Computed values

melt-quenched amorphous InGaZnO4 (quench rate 270 K/ps), O atom (bonded to 4 Zn at 1.91 to 2.08 Å), pristine, quenched model 2
functional: DFT-r2SCAN
remark: such values missed their lab check; a learned potential made the glass
C_Q (e²qQ/h) of ¹⁷O: 2.89 MHz
electric field gradient asymmetry parameter: 0.47